First-principles data

[RPBE ΔSCF on r2SCAN+rVV10 geometries] adsorbate-free Co(0001), surface Co atom (bonded to 9 Co, and to N and C of the adsorbate; 0.2 Å above the adsorbate-free surface's top heavy atom) beside the adsorbed product of the step NMe2* → MeN=CH2* + H* (earlier: NMe2 is adsorbed alone), at a coverage of 1.19/nm² (remark: its lab check passed, but had no case like this; its calibration, in a metal, may not carry over; the product may have lower forms; about the mean of a spin-split line): core-level Co 2p3/2 binding energy (from the Fermi level, calibrated to one measured line) = 778.35 eV